{"compound": "Zn2SeS", "space_group": "P-4m2", "method": "SCAN", "remark": "doubtful", "lowest zone-centre optic mode frequency (negative when imaginary) [cm^-1]": 81.52}
{"compound": "Zr3Si5C8", "space_group": "P3m1", "system": "+2% uniaxial strain along [0001], other dimensions held", "method": "r2SCAN meta-GGA", "CBM effective mass [m_0]": 0.87}
{"compound": "cubic SrCl2", "method": "GW (G₀W₀@LDA)", "theoretical min. direct gap [eV]": 8.086, "measured": "band gap 7.5 eV"}
{"compound": "trigonal Mn2ZnTe3", "space_group": "P-3m1, No. 164", "method": "DFT-LDA", "theoretical VBM–CBM gap [eV]": 0.0}
{"compound": "InGaSSe", "system": "sheet", "method": "GGA-PBEsol", "lowest zone-centre optic mode frequency (negative when imaginary) [cm^-1]": 50.64}
{"compound": "cubic ScN", "system": "(001) plane strained biaxially by +1.5%", "method": "B3LYP", "theoretical min. direct gap [eV]": 2.437, "measured": "unstrained ScN (rock-salt, Fm-3m): smallest direct gap 2.1 eV"}
{"compound": "rhombohedral ZrNbCSi", "space_group": "R3m, No. 160", "method": "MACE-MPA-0 (machine-learned potential)", "mean atomic volume [Å³ per atom]": 15}
{"compound": "SbGaSe2Te", "space_group": "Cm", "method": "vdW-DF-cx", "electronic density of states near the Fermi level (within about 0.2 eV) [states/eV per atom]": 0.312}
{"compound": "trigonal FeCoNi", "space_group": "P3m1, No. 156", "system": "+1.2% shear deformation between [0001] and [1-100]", "method": "MEAM (force field)", "total energy per atom referenced to zero strain [meV/atom]": 0.328, "shear stress [GPa]": 0.767}
{"compound": "trigonal AuCrS2", "space_group": "P-3m1, No. 164", "system": "in the unit cell of AuCrSe2", "method": "RPBE", "theoretical VBM–CBM gap [eV]": 0.0}
{"compound": "trigonal MgZn2O3", "space_group": "P3m1, No. 156", "system": "+1.5% biaxial strain in (10-10), no Poisson relaxation", "method": "rigid-ion Morse (force field)", "total energy per atom referenced to zero strain [meV/atom]": 4.677, "average in-plane stress (σxx + σyy)/2 (tensile > 0) [GPa]": 4.093}
{"compound": "tetragonal ThTc2Si2", "space_group": "I4/mmm, No. 139", "system": "(001) plane strained biaxially by -0.8%", "method": "r2SCAN meta-GGA", "a [angstrom]": 4.252, "cell length c [angstrom]": 9.812, "density [g/cm^3]": 9.063, "mean nearest-neighbour (NN) spacing [angstrom]": 2.585, "shortest Si nearest-neighbour distance [angstrom]": 2.420, "longest Si–X distance (X = first-shell neighbor) [angstrom]": 2.593}
{"compound": "Rb4NiSi2O7", "space_group": "P-1", "method": "r2SCAN meta-GGA", "net spin moment [Bohr magnetons per atom]": 0.1}
{"compound": "monoclinic BaGeP2O8", "space_group": "C2/m, No. 12", "system": "in the unit cell of BaMoP2O8", "method": "HSEsol", "theoretical min. direct gap [eV]": 5.655}
{"compound": "MgZn5S6", "space_group": "Cm", "method": "HSE06@PBE", "theoretical min. direct gap [eV]": 3.325}
{"compound": "rhombohedral Zr2WSiO8", "space_group": "R3m, No. 160", "system": "+1.5% [0001] uniaxial strain", "method": "r2SCAN meta-GGA", "mean strain normal to the load axis [%]": -0.691}
{"compound": "monoclinic ordered MoSe1.75Te0.25", "space_group": "Pm, No. 6", "method": "DFT-LDA", "theoretical VBM–CBM gap [eV]": 0.6}
{"compound": "cubic CsGeCl3", "space_group": "Pm-3m", "method": "PET-OMAD-S (machine-learned potential)", "formation enthalpy [eV atom⁻¹]": -1.4}
{"compound": "rhombohedral CoNi4Si10", "space_group": "R-3m, No. 166", "method": "rev-vdW-DF2", "remark": "doubtful: it includes the strain energy of another functional's geometry", "formation enthalpy [eV atom⁻¹]": -0.4}
{"compound": "sellaite (MgF2)", "method": "GGA-PBE", "theoretical min. direct gap [eV]": 7.049, "measured": "optical gap 11.8 eV (single crystal, approximate one-photon absorption edge)"}
{"compound": "orthorhombic Cr3CN2", "space_group": "Immm, No. 71", "method": "GGA-PBEsol", "net spin moment [Bohr magnetons per atom]": 0.7}
{"compound": "NaLiV4O8", "space_group": "P-1", "method": "PBE+U", "formation enthalpy [eV atom⁻¹]": -2.5}
{"compound": "rhombohedral ReMnPt4Ga2", "space_group": "R-3m, No. 166", "method": "GGA-PBEsol", "a [angstrom]": 4.314, "cell length c [angstrom]": 21.93, "density [g/cm^3]": 16.37, "mean nearest-neighbour (NN) spacing [angstrom]": 2.586, "shortest Ga nearest-neighbour distance [angstrom]": 2.554, "longest Ga–X distance (X = first-shell neighbor) [angstrom]": 3.169}
{"compound": "monoclinic AlB6N4As3", "space_group": "Cm, No. 8", "method": "PET-MAD-S 1.6 (machine-learned potential)", "remark": "doubtful: it relaxed to a cell whose proportions differ from the given one's by over 8%", "lowest zone-centre optic mode frequency (negative when imaginary) [cm^-1]": 87.33}
{"compound": "monoclinic SnGeSi4O12", "space_group": "C2, No. 5", "method": "PET-OMat-S (machine-learned potential)", "mean atomic volume [Å³ per atom]": 14}
{"compound": "W2MoSi6", "space_group": "C222", "method": "PET-OMAD-S (machine-learned potential)", "Hill shear modulus [GPa]": 135.3, "E_VRH [GPa]": 334.3, "polycrystalline Poisson's ratio ν (Hill average)": 0.235, "polycrystalline longitudinal sound velocity [km/s]": 6.673, "S-wave velocity of the polycrystalline material [km/s]": 3.925, "Debye temperature from elastic constants [K]": 546.9}
{"compound": "trigonal LaLuO3", "space_group": "P3m1, No. 156", "method": "WC", "CBM effective mass [m_0]": 1.11}
{"compound": "Sr2RuNbO6", "space_group": "C2/m", "system": "-2% uniaxial strain along [010]", "method": "GGA-PBE", "electronic density of states near the Fermi level (within about 0.2 eV) [states/eV per atom]": 0.314, "DOS spin polarization near EF [%]": -82.40, "highest spin magnetic moment among all atomic sites [μB]": 0.794}
{"compound": "orthorhombic K2Au2I3F3", "space_group": "Fmm2, No. 42", "method": "GGA-PBE", "density [g/cm^3]": 4.154, "mean nearest-neighbour (NN) spacing [angstrom]": 2.373, "a [angstrom]": 9.956, "b [angstrom]": 11.31, "cell length c [angstrom]": 12.92, "average distance from the F site to its first coordination shell [angstrom]": 2.079}
{"compound": "TiSiO4", "space_group": "Cmmm", "method": "PBE+U", "mean atomic volume [Å³ per atom]": 9}
{"compound": "BaMg2P2", "space_group": "P-3m1", "system": "+2.25% biaxial strain in the (0001) plane", "method": "r2SCAN meta-GGA", "directional harmonic mean hole mass ⟨1/mh*⟩⁻¹ [m_0]": 0.386}
{"compound": "NbMoS4", "system": "sheet", "method": "BLYP", "remark": "doubtful: it includes the strain energy of another functional's geometry", "formation enthalpy [eV atom⁻¹]": -1.0}